[r2SCAN] Li2YScSe4 in P2/m, Hf substituting for Sc, 1 in 4: energy of substitution = 1.66 eV
[PBEsol] Cu3AsS4 in I-42m, C substituting for S, 1 in 16: energy of substitution = 3.35 eV
[r²SCAN+SOC] Ru, As_Ru, site fraction 1/36 (remark: doubtful: it includes the strain energy of another functional's geometry): energy of substitution = 0.80 eV
[r²SCAN+D3(BJ)-ATM] BaAgIn6 in P4/mmm, no. 123, Pd_Ag, site fraction 1/4 (remark: doubtful): energy of substitution = -1.10 eV
[HSE06] GdB4 in P4/mbm, no. 127, N_B (site 3 of 3), site fraction 1/32 (remark: doubtful: it includes the strain energy of another functional's geometry): energy of substitution = 2.66 eV
[PBEsol] Mn2IrN in P-6m2, Co substituting for Mn, 1 in 18: energy of substitution = 0.88 eV
[PBEsol] pyrite-type ZnO2, Pd_Zn, site fraction 1/16: energy of substitution = 2.91 eV
[HSE06] Hf3ZrC2N2 in R3m, no. 160, B_C (next to 3 Hf and 3 Zr), site fraction 1/8: energy of substitution = 0.93 eV